First-principles data

DFT-r2SCAN run on amorphous InGaZnO4 of low density (5.53 g/cm³), O atom (neighbours In at 2.07 Å (which has 4 O), In at 2.13 Å (5 O), In at 2.13 Å (5 O); 2.58 Å from the defect) at an O vacancy holding one H (charge 0; as H on metal; the missing O was bonded to 3 In and 1 Ga; nearest metals In at 1.9 Å, Zn at 2.1 Å, In at 2.3 Å, Ga at 3.0 Å and Ga at 3.5 Å) (remark: a learned potential made the glass; this form is never the stable one in HSE06) finished: atomic s spin population ρs in the PAW sphere = 0.010 electrons, atomic p spin population (PAW sphere) = 0.051 electrons
LAK on r2SCAN geometries run on a-In–Ga–Zn–O with cation ratio In:Ga:Zn = 1:1:2, In atom (neighbours O at 2.10, 2.13, 2.15, 2.16 and 2.18 Å; nearest metal Ga at 2.99 Å; 3.16 Å from the defect) at interstitial H (charge 0; as H on metal; nearest metals Zn at 1.7 Å, Zn at 1.7 Å, Ga at 2.7 Å, Zn at 3.1 Å and In at 3.2 Å) (remark: a learned potential made the glass; the structure isn't a minimum in HSE06; this form is never the stable one in HSE06) finished: atomic s spin population ρs in the PAW sphere = -0.002 electrons, atomic p spin population (PAW sphere) = -0.003 electrons, d spin density integrated over the atom's PAW sphere = 0.001 electrons
HSE06 on r2SCAN geometries run on a-Ga₂O₃, Ga atom (neighbours O at 1.85, 1.95, 1.97 and 2.01 Å; nearest metal Ga at 2.88 Å; 1.67 Å from the defect) with the most spin in its sphere at an O vacancy (charge +1; the missing O was bonded to 3 Ga; nearest metals Ga at 1.7 Å, Ga at 1.9 Å, Ga at 2.5 Å, Ga at 3.0 Å and Ga at 3.5 Å) (remark: a learned potential made the glass; this form is never the stable one in HSE06) finished: atomic s spin population ρs in the PAW sphere = 0.073 electrons, atomic p spin population (PAW sphere) = 0.083 electrons, d spin density integrated over the atom's PAW sphere = 0.013 electrons
DFT-r2SCAN run on amorphous In-Zn mixed oxide with a molar In-to-Zn ratio of 1:5, O atom (neighbours Zn at 1.94 Å (which has 4 O), Zn at 1.95 Å (4 O), Zn at 2.01 Å (4 O), Zn at 2.03 Å (4 O); 2.41 Å from the defect) at interstitial H (charge 0; as H on metal; nearest metals Zn at 1.7 Å, Zn at 1.7 Å, Zn at 2.5 Å, Zn at 2.9 Å and Zn at 3.0 Å) (remark: a learned potential made the glass; the structure isn't a minimum in HSE06; this form is never the stable one in HSE06) finished: atomic s spin population ρs in the PAW sphere = 0.003 electrons, atomic p spin population (PAW sphere) = 0.093 electrons
DFT-r2SCAN run on amorphous Ga-Zn mixed oxide with a molar Ga-to-Zn ratio of 2:1, Ga atom (neighbours O at 1.83, 1.88 and 1.90 Å; H at 1.54 Å; nearest metal Ga at 2.94 Å; 1.54 Å from the defect) at an O vacancy holding one H (charge 0; as H on metal; the missing O was bonded to 2 Ga and 1 Zn; nearest metals Ga at 1.8 Å, Ga at 2.1 Å, Zn at 2.4 Å, Ga at 3.6 Å and Ga at 3.6 Å) (remark: a learned potential made the glass; it may ionize in a larger cell; this form is never the stable one in HSE06) finished: atomic s spin population ρs in the PAW sphere = 0.008 electrons, atomic p spin population (PAW sphere) = 0.011 electrons, d spin density integrated over the atom's PAW sphere = 0.003 electrons
LAK on r2SCAN geometries run on amorphous In-Zn oxide (In:Zn = 1:2), In atom (neighbours O at 2.09, 2.15, 2.20, 2.25, 2.33 and 2.35 Å; nearest metal Zn at 3.20 Å; 3.96 Å from the defect) at interstitial H (charge 0; as H on metal; nearest metals Zn at 1.8 Å, Zn at 2.0 Å, In at 2.2 Å, Zn at 3.1 Å and Zn at 3.1 Å) (remark: a learned potential made the glass; the structure isn't a minimum in HSE06; this form is never the stable one in HSE06) finished: atomic s spin population ρs in the PAW sphere = -0.002 electrons, atomic p spin population (PAW sphere) = -0.002 electrons, d spin density integrated over the atom's PAW sphere = 0.001 electrons
LAK on r2SCAN geometries run on a-In–Ga–Zn–O with cation ratio In:Ga:Zn = 2:1:1, In atom (neighbours O at 2.11, 2.13, 2.15, 2.28, 2.29 and 2.48 Å; H at 2.03 Å; nearest metal Zn at 2.87 Å; 2.03 Å from the defect) at an O vacancy holding one H (charge 0; as H on metal; the missing O was bonded to 3 In and 1 Zn; nearest metals In at 1.8 Å, Zn at 2.1 Å, In at 2.2 Å, In at 2.4 Å and Ga at 3.3 Å) (remark: a learned potential made the glass; it may ionize in a larger cell; this form is never the stable one in HSE06) finished: atomic s spin population ρs in the PAW sphere = 0.002 electrons, atomic p spin population (PAW sphere) = 0.006 electrons, d spin density integrated over the atom's PAW sphere = 0.003 electrons
HSE06 on r2SCAN geometries run on a-In–Ga–Zn–O with cation ratio In:Ga:Zn = 1:4:1, Ga atom (neighbours O at 1.88, 1.89 and 1.93 Å; nearest metal Zn at 2.98 Å; 1.85 Å from the defect) with the most spin in its sphere at an O vacancy (charge +1; the missing O was bonded to 1 In and 3 Ga; nearest metals Ga at 1.8 Å, Ga at 2.1 Å, Ga at 2.5 Å, In at 2.5 Å and Ga at 3.2 Å) (remark: a learned potential made the glass; this form is never the stable one in HSE06) finished: atomic s spin population ρs in the PAW sphere = 0.178 electrons, atomic p spin population (PAW sphere) = 0.133 electrons, d spin density integrated over the atom's PAW sphere = 0.003 electrons
HSE06 on r2SCAN geometries run on amorphous In-Ga-Zn oxide (In:Ga:Zn = 4:2:3), In atom (neighbours O at 2.10, 2.11, 2.16, 2.16 and 2.20 Å; nearest metal In at 3.02 Å; 2.45 Å from the defect) at an O vacancy (charge +1; the missing O was bonded to 3 In and 1 Zn; nearest metals Zn at 2.0 Å, In at 2.1 Å, In at 2.5 Å, In at 3.0 Å and Zn at 3.6 Å) (remark: a learned potential made the glass; it may ionize in a larger cell; this form is never the stable one in HSE06) finished: atomic s spin population ρs in the PAW sphere = 0.008 electrons, atomic p spin population (PAW sphere) = 0.004 electrons, d spin density integrated over the atom's PAW sphere = 0.002 electrons
DFT-r2SCAN run on a-In–Ga–Zn–O with cation ratio In:Ga:Zn = 4:1:1, In atom (neighbours O at 2.01, 2.04, 2.12 and 2.14 Å; nearest metal Zn at 2.90 Å; 4.53 Å from the defect) at an O vacancy (charge +1; the missing O was bonded to 1 In, 1 Ga and 2 Zn; nearest metals Ga at 1.8 Å, In at 2.3 Å, Zn at 2.3 Å, Zn at 2.5 Å and Zn at 3.4 Å) (remark: a learned potential made the glass; it may ionize in a larger cell; this form is never the stable one in HSE06) finished: atomic s spin population ρs in the PAW sphere = 0.004 electrons, atomic p spin population (PAW sphere) = 0.002 electrons, d spin density integrated over the atom's PAW sphere = 0.001 electrons
LAK on r2SCAN geometries run on amorphous In-Ga-Zn oxide (In:Ga:Zn = 1:3:2), O atom (neighbours Ga at 1.87 Å (which has 4 O), Zn at 1.99 Å (5 O), In at 2.13 Å (4 O); 5.29 Å from the defect) at an O vacancy (charge +1; the missing O was bonded to 2 Ga and 1 Zn; nearest metals Zn at 2.0 Å, Ga at 2.3 Å, Ga at 2.4 Å, Ga at 3.0 Å and In at 3.4 Å) (remark: a learned potential made the glass; this form is never the stable one in HSE06) finished: atomic s spin population ρs in the PAW sphere = 0.011 electrons, atomic p spin population (PAW sphere) = 0.096 electrons
DFT-r2SCAN run on amorphous Ga-Zn mixed oxide with a molar Ga-to-Zn ratio of 1:2, H atom (neighbours Ga at 1.65 Å (which has 3 O), Zn at 1.95 Å (3 O), Zn at 2.25 Å (3 O); nearest O at 2.75 and 2.83 Å) at an O vacancy holding one H (charge 0; as H on metal; the missing O was bonded to 1 Ga and 3 Zn; nearest metals Ga at 1.8 Å, Zn at 2.1 Å, Zn at 2.2 Å, Zn at 3.0 Å and Ga at 3.3 Å) (remark: a learned potential made the glass; this form is never the stable one in HSE06) finished: atomic s spin population ρs in the PAW sphere = 0.004 electrons